Compound, Space group, System, Functional, Result
AlB3N4, "Imm2, No. 44", under 4.5 GPa, revPBE+D3, calculated VBM–CBM gap 2.06 eV
rock-salt MgO, -, -, PBE+D3(BJ), electron effective mass m* 0.35 m0